DFT results

According to r2SCAN-D4//ωB97X-D3(BJ), the gas-phase dissociative electron attachment e⁻ + Al(iPr)Cl2 → AlCl2 + iPr⁻ (remark: not checked against measurements) has a thermochemical threshold energy at 0 K of 3.20 eV.
According to PBEsol ΔSCF on r2SCAN+rVV10 geometries, an N atom (in C8H24N4Ta; bonded to 2 C and Ta; N-C 1.45 Å, N-Ta 2.05 Å) of the adsorbed product of the step Ta(NMe2)5 → Ta(NMe2)4* + NMe2* on clean amorphous InGaZnO4 (coverage = 0.86/nm2) (remark: its lab check passed, but had no case like this; one small patch, and a learned potential made the glass; the product may have lower forms) has a core-level N 1s binding energy (from the vacuum level of the adsorbate-free surface, calibrated to one measured line) of 403.72 eV.
At the HSE06//r2SCAN+rVV10 level, mono-H-terminated Si(100)-(2×1) (one H bonded to each dimer atom) following adsorption of 2.5 HCl per nm² (1.18 nm^2 surface supercell) (remark: a rebuilt layer, which a real surface needn't reach; r2SCAN+rVV10 missed its lab check on level shifts) shows a highest occupied level of the slab (relative to vacuum) of -5.89 eV and a lowest unoccupied level of the slab (relative to vacuum) of -3.87 eV.
According to r2SCAN+rVV10, one adsorbed Ru atom on an Rh(100) substrate (remark: this method missed its lab check on metal adatoms; the program warned about an electronic state; functionals disagree on its spin) has an adsorption energy from the free atom (negative if bound) of -5.469 eV.
According to r2SCAN + harmonic transition-state theory, N diffusing interstitially in niobium [#229] (NH3 and H2 partial pressures of 1 bar each, dilute-solution approximation, compound formation neglected) (remark: this method missed its lab check on diffusivities; beyond the dilute limit, so only a formal value) has a log10 of the permeability in atoms/(m s) (100 °C) of 33.8, a log10 of the permeability in atoms/(m s) (400 °C) of 29.4 and a log10 of the permeability in atoms/(m s) (800 °C) of 27.5.
At the HSE06-D3(BJ)//r2SCAN+rVV10 level, the etch step (*NH)2(*O)Si(OH) + H2O(g) → (*NH)(*O)Si(OH)2 + *NH2 (H2O breaking the Si-N back bond) on a-Si2N2O (1.7 NH2 nm⁻², 3.4 OH nm⁻², 3.4 NH nm⁻²) (central Si with r(Si–O) = 1.62, 1.66 Å and r(Si–N) = 1.70, 1.73 Å before reaction, scissile bond 1.73 Å, A_cell = 1.18 nm²) (remark: one patch of a glass that a learned potential made; one site of one small amorphous model; the surface is metastable, as it has a lower form) shows a calculated gap of the thin slab with its surface states (before the step) of 5.19 eV, a highest occupied level of the slab (before the step, relative to vacuum) of -6.25 eV and a lowest unoccupied level of the slab (before the step, relative to vacuum) of -1.06 eV.
According to LAK on r2SCAN geometries, a Zn atom (neighbours O at 1.95, 1.96, 2.02 and 2.10 Å; H at 1.86 Å; nearest metal Zn at 2.88 Å; 1.86 Å from the defect) at interstitial H (charge 0; as H on metal; nearest metals Zn at 1.9 Å, Zn at 1.9 Å, Zn at 2.8 Å, Ga at 2.9 Å and Ga at 3.4 Å) in gallium zinc oxide (amorphous, 1 Ga per 2 Zn) (remark: a learned potential made the glass; the structure isn't a minimum in HSE06; the isotropic part lacks core polarization; this form is never the stable one in HSE06) has an isotropic ⁶⁷Zn hyperfine coupling of -37.2 MHz, a principal ⁶⁷Zn hyperfine value (smallest in size) of -22.9 MHz, a principal ⁶⁷Zn hyperfine value (middle in size) of -40.0 MHz and a principal ⁶⁷Zn hyperfine value (largest in size) of -48.8 MHz.
At the harmonic transition-state theory on optB88-vdW//rev-vdW-DF2 level, the dissociation of adsorbed PF3 into adsorbed PF2 and F on the Al/Co-terminated CoAl(110) surface (remark: the same calculation in rev-vdW-DF2 missed its lab check on barriers) shows a log10 of the forward rate constant in s⁻¹ (200 °C) of 5.5, a log10 of the forward rate constant in s⁻¹ (300 °C) of 6.8, a log10 of the forward rate constant in s⁻¹ (400 °C) of 7.8, a log10 of the backward rate constant in s⁻¹ (300 °C, per site at unit coverages) of 2.8 and a log10 of the reaction probability per collision from the gas (300 °C) of 0.0.
At the B3LYP-D4/C-PCM level, the first intermediate in the aqueous cleavage of the Y-O bond of Y(OH)2(H2O)-OSi(OH)3 (a cluster model of a silicate of Y) by F⁻ (3 further explicit waters, etchant at 1 mol/L, a path on which the metal first binds the new group; at this point: with the bond whole and a new group other than water on the metal) shows a Y-O distance (bond to the leaving group) of 2.298 Å, a Y-F distance (new bond) of 2.140 Å and an angle between the new bond and the bond to the leaving group of 177 degrees.
According to r2SCAN+rVV10, a free-standing (-111) film of 5 cation layers cut from monoclinic (P21/c) Hf0.5Zr0.5O2 (Hf and Zr in alternate planes, with 2 H2O taken up on each face per 44 Å² cell) (remark: not checked against measurements; sensitive to the arrangement of H) has a magnitude of the difference between its faces' vacuum levels of 0.05 eV and a change in ionisation energy from the bare film (from the bulk band edge, mean of both faces) of -0.64 eV.
At the CCSD(T)//ωB97X-D3(BJ) level, the gas-phase dissociative ionization e⁻ + RhMeF → RhF⁺ + CH3 + 2 e⁻ (remark: not checked against measurements) shows a thermochemical threshold energy at 0 K of 11.36 eV.
According to ωB97M-V/SMD//B3LYP-D4, the second transition state in the aqueous cleavage of the Si-Si bond of Si(OH)2F-SiH3 (a cluster model of silicon) by F⁻ (3 further explicit waters, etchant at 1 mol/L, associative path; at this point: Si-Si breaks) has a Si-Si Wiberg bond order (bond to the leaving group) of 0.21, an intrinsic atomic orbital charge on the central Si of 1.97 e and an intrinsic atomic orbital charge on the leaving Si of -0.26 e.
At the r2SCAN+rVV10 level, the reaction InI2* + F* → In vacancy + InFI2(g) at a top In atom (originally bonded to 6 F) on InF3(01-12) surface (1.17 nm^2 surface supercell) (remark: not checked against measurements; a state may be metastable) shows a desorption energy of the etch product of 3.65 eV.
At the RPBE level, nitrogen at the Σ27 (115)[1-10] symmetric tilt boundary in face-centered cubic copper (1 solute atom per 1.00 nm²) (remark: the same calculation in r2SCAN missed its lab check) shows a segregation energy from an interstitial site in bulk Cu (negative if bound) (most stable site) of -0.49 eV.
At the HSE06 level, a regular Al–O bond near the a-Al2O3/bixbyite In2O3(001) interface (0.4 Å into the amorphous Al2O3 from interface 1, total charge 0, reaction: Al-O + H2O → Al-OH + H-O) (remark: one path at one site in one model; the bonds that change differ from those named; an end point may not be fully relaxed; the path dips below its start; not checked against measurements) shows a forward barrier of 1.27 eV and a reaction energy (final less initial state) of 0.34 eV.
At the ωB97M-V//r2SCAN+rVV10 level, the reaction Si* + F* + Hacac(g) → Si(acac)* + HF(g) at a top Si atom (originally bonded to 3 O and 1 F) on a-SiO2 with 4.1 F/nm² (1.45 nm^2 surface supercell) (remark: not checked against measurements; a state may be metastable; one patch of a glass that a learned potential made) shows a reaction energy of the ligand's uptake of 0.33 eV.